Within r²SCAN+rVV10, a free-standing (001) film of 6 cation layers cut from polar orthorhombic (Pca21) Hf0.5Zr0.5O2 (polar axis c, Hf and Zr in alternate planes, with 3 H2O taken up on each face and 1 × (H⁺ taken off on the positive face and H⁺ added on the negative face) per 26 Å² cell) (remark: not checked against measurements) is found to have an average cation Bader charge in cation layer 1 (counted from the positive polar surface) of 2.68 e, an average cation Bader charge in cation layer 2 (counted from the positive polar surface) of 2.67 e, an average cation Bader charge in cation layer 3 (counted from the positive polar surface) of 2.67 e, an average cation Bader charge in cation layer 4 (counted from the positive polar surface) of 2.67 e, an average cation Bader charge in cation layer 5 (counted from the positive polar surface) of 2.67 e and an average cation Bader charge in cation layer 6 (counted from the positive polar surface) of 2.69 e.
an M-phase (P21/c) HfO₂ (110) film with 3 layers of metal ions and vacuum on both sides (before adsorption) was studied in r²SCAN+rVV10 (remark: not checked against measurements; it may have no barrier to the lower form; only metastable), where its average net cation charge from Bader analysis in cation layer 1, counted from the termination with the higher vacuum level equals 2.58 e, its average net cation charge from Bader analysis in cation layer 2, counted from the termination with the higher vacuum level equals 2.63 e and its average net cation charge from Bader analysis in cation layer 3, counted from the termination with the higher vacuum level equals 2.57 e.
Within r²SCAN+rVV10, a free-standing (011) film of 8 cation layers cut from polar orthorhombic (Pca21) ZrO2 (polar axis c, with 3 × (O added as a peroxide) on each face per 38 Å² cell) (remark: not checked against measurements) is found to have an average cation Bader charge in cation layer 1 (counted from the positive polar surface) of 2.61 e, an average cation Bader charge in cation layer 2 (counted from the positive polar surface) of 2.67 e, an average cation Bader charge in cation layer 3 (counted from the positive polar surface) of 2.68 e, an average cation Bader charge in cation layer 4 (counted from the positive polar surface) of 2.68 e, an average cation Bader charge in cation layer 5 (counted from the positive polar surface) of 2.68 e and an average cation Bader charge in cation layer 6 (counted from the positive polar surface) of 2.68 e.